Calculated properties

1. Ru4V3Ta (R-3m): r2SCAN meta-GGA density of states at the Fermi level with spin-orbit coupling 0.79 per eV per atom, SOC-corrected cohesive energy 6.05 eV atom⁻¹
2. Ga3Ir4TaCa2 (P-4m2): r2SCAN meta-GGA density of states at the Fermi level with spin-orbit coupling 0.41 per eV per atom
3. Ga3Pt4CrSr2 (P-4m2): r2SCAN meta-GGA density of states at the Fermi level with spin-orbit coupling 0.45 per eV per atom
4. Fe4WNb (P-3m1): r2SCAN meta-GGA density of states at the Fermi level with spin-orbit coupling 0.80 per eV per atom, SOC-corrected cohesive energy 5.34 eV atom⁻¹
5. GaHfIr2 (P4/mmm): r2SCAN meta-GGA density of states at the Fermi level with spin-orbit coupling 0.34 per eV per atom
6. PaCo6Si4 (P-6m2): r2SCAN meta-GGA density of states at the Fermi level with spin-orbit coupling 0.43 per eV per atom
7. Sn2Zn3Au2 (P6_3/mmc): r2SCAN meta-GGA density of states at the Fermi level with spin-orbit coupling 0.35 per eV per atom
8. Zn2Pd3Ta (P4/mmm): r2SCAN meta-GGA density of states at the Fermi level with spin-orbit coupling 0.38 per eV per atom